At the PW6B95-D3(BJ)//ωB97X-D3(BJ) level, the initial complex of CuI with TiCl$_{4}$ on the gas-phase ligand-exchange pathway to CuCl + TiCl$_{3}$I (multiplicity: singlet) (remark: not checked against measurements) shows an enthalpy relative to the separated reactants at 298 K of -83.4 kJ mol⁻¹.

At the LC-ωPBE-D3(BJ)/SMD//B3LYP-D4 level, the reaction in water of the HF$_{2}$⁻ anion with the silicon nitride model compound Si(OH)$_{3}$-NH$_{2}$ to break the Si–N bond (etchant 1 mol dm⁻³, 1 additional explicit solvent water, associative mechanism) (remark: this method missed its lab check; with so few waters the separated reactants lie too high, so the etchant seems too reactive) shows a Gibbs free energy of association of the separated reactants into the reactant complex at 25 °C of 13.9 kJ mol⁻¹, a ΔG‡(TS1) vs. separated reactants (Si–F formation + H transfer, 25 °C) of 56.6 kJ mol⁻¹, a Gibbs free energy at 25 °C of adduct intermediate Int1 referenced to the infinitely separated reactants of 30.9 kJ mol⁻¹, a Gibbs free energy change from the isolated reactants to the second transition state (involving 2 H transfers) at 25 °C of 45.5 kJ mol⁻¹, a relative Gibbs energy of the adduct INT2 (25 °C, separated reactants as zero) of -13.6 kJ mol⁻¹ and a ΔG‡ for Si-N bond cleavage via TS3 measured from the separated reactants at 25 °C of 3.3 kJ mol⁻¹.